DFT results

Within PBEsol, Ni4Si3Ge [Pm, no. 6] (-3.6% isotropic strain within the (010) plane) (remark: doubtful) is found to have an energy relative to the unstrained cell of 15.81 meV/atom.